Computed values

According to ωB97M-V/SMD//B3LYP-D4 with no outer waters, the [Ag(SO4)(OH)]²⁻ dianion in the aqueous phase (linear, singlet, ligand bound by 1 sulfuryl O; ligand, in any protonation state: sulfate) has an Ag partial atomic charge (IAO) of 0.66 e, a partial charge of the coordinated SO4 group in the intrinsic atomic orbital basis of -1.85 e, an IAO charge on the hydroxide ligand of -0.81 e and a q_IAO(most positive H) of 0.365 e.